Calculated properties

Formula; System; Theory; Remark; E_max of the proposed path vs. gas-phase reactant [eV]
the reaction Zn(C2H5)2* → Zn(C2H5)* + C2H5* on Mo(110) precovered with 10.7 F per nm²; 1.12 nm² cell; rev-vdW-DF2; "this method missed its lab check on clean surfaces' barriers; the layer has a lower arrangement that the search missed; the layer rearranges into a higher form than its reference, and a lower one may exist; no saddle, as the path falls straight to the products"; -1.28